{"compound": "Ge-substituted AlP (F-43m, 1.56% Ge occupancy on the P site, 3.8×10²⁰ cm⁻³)", "system": "neutral impurities periodically arranged on sites of 3m symmetry, undoped crystal's r2SCAN cell dimensions, no spin-orbit interaction", "method": "LAK on r2SCAN geometries", "remark": "not checked against measurements; another form is close in energy, and other methods may prefer it; the valence band edge is ill-defined", "computed mean energy of the lowest minority-spin Ge p level in the gap (above the valence band edge) [eV]": 0.15, "computed bottom of the lowest minority-spin Ge p level in the gap (above the valence band edge) [eV]": 0.04, "computed top of the lowest minority-spin Ge p level in the gap (above the valence band edge) [eV]": 0.30, "filling of the lowest minority-spin Ge p level in the gap [%]": 100, "share on Ge of the lowest minority-spin Ge p level in the gap [%]": 29}